Simulation summary

At the r²SCAN level, V5IrBe2 in P-4m2 shows a crystal density of 7.99 g/cc, a cohesive energy of 5.04 eV/atom and a density of states at the Fermi level of 0.88 per eV per atom.

At the r²SCAN level, Pd2CuSn in Pmmn shows a crystal density of 10.69 g/cc, a decomposition energy ΔEd (compound minus competing phases) of 10 meV per atom, a cohesive energy of 4.22 eV/atom and a density of states at the Fermi level of 0.40 per eV per atom. Experimentally, Pd2CuSn (cabriite, Pmmm) has a density of 10.73 g/cm³ (X-ray density).

At the PBE level, indium arsenide in I-42d shows a crystal density of 6.42 g/cc, a decomposition energy ΔEd (compound minus competing phases) of 249 meV per atom, a cohesive energy of 2.64 eV/atom and a density of states at the Fermi level of 0.41 per eV per atom. As measured, InAs (F-43m) has a density of 5.5 g/cm³ (solid at its melting point). As measured, InAs (zincblende, F-43m) has a cohesive energy of 3.15 eV per atom.

At the r²SCAN level, cadmium aluminum selenide in Pmm2 shows a crystal density of 4.36 g/cc, a decomposition energy ΔEd (compound minus competing phases) of 70 meV per atom and a cohesive energy of 3.53 eV/atom. Measurements on CdAl2Se4 (tetragonal, chalcopyrite type, I-4) find a density of 4.54 g/cm³ (calculated from X-ray cell).